Simulation summary

Q: What does HISS give for Mn2Pt10AsP [I4/mmm] (spins ferromagnetic)?
A: The magnetization M is 0.72 μ_B/atom.

Task: estimate the HSE06 result for Ce2PdPt5Al4 [Cmmm].
Answer: magnetization M 0.17 μ_B/atom